Simulation summary

compound  space group  method  E_f [eV atom⁻¹]
Ge3 Si1 Te4 Ti4  I-42m  MACE-MPA-0 (machine-learned potential)  -0.58